crystal & space group & system & method & computed band gap [eV] \\
\hline
tetragonal NaGaTe2 & P-4m2 & at the lattice parameters of AgGaTe2 & HSE06 & 1.33 \\